Computed values

Q: What does DFT (r2SCAN) give for cubic Y6Mg23S (Fm-3m, cubic)?
A: The colour CIELAB (L*) is 86, the colour CIELAB (a*) is 1, the colour CIELAB (b*) is -2 and the colour CIELAB (C*) is 3.

Q: What does hybrid DFT (HSE06) give for monoclinic CsKMnI4 (P21/m, monoclinic)?
A: The theoretical band gap is 4.47 eV.

Task: estimate the DFT (r2SCAN) result for monoclinic Rh2Pt2Zn (C2/m, monoclinic).
Answer: resistivity times mean free path along worst axis 14.8 ×10⁻¹⁶ Ω m²

Task: estimate the DFT (r2SCAN) result for RbSm2CuS4 (Cmcm).
Answer: mean Bader charge (Rb) 0.82 e, mean Bader charge (Sm) 1.94 e, mean Bader charge (Cu) 0.45 e and mean Bader charge (S) -1.29 e

Task: estimate the r2SCAN+rVV10 result for orthorhombic Ca2AuAs (Amm2, orthorhombic).
Answer: nearest neighbours (Au–As) 2.87 Å, nearest neighbours (Ca–As) 3.04 Å and nearest neighbours (Ca–Au) 3.04 Å

Task: estimate the r2SCAN+rVV10 shifted to the HSE06 gap result for C14H11N5 (P-1).
Answer: refractive index at long wavelengths 1.87, electronic permittivity 3.49, refractive index at 589 nm 1.95, birefringence at long wavelengths 0.458, birefringence at 589 nm 0.556 and Abbe number 14

Q: What does r2SCAN+rVV10 give for triclinic C6H3ONCl4 (P-1, triclinic)?
A: The mean Bader charge (C) is 0.41 e, the mean Bader charge (H) is 0.26 e, the mean Bader charge (O) is -1.19 e, the mean Bader charge (N) is -1.33 e and the mean Bader charge (Cl) is -0.18 e.

Q: What does DFT (r2SCAN) give for orthorhombic HfTi2P (Cmcm, orthorhombic)?
A: The mean interband ε2 from 800 to 2500 nm is 33.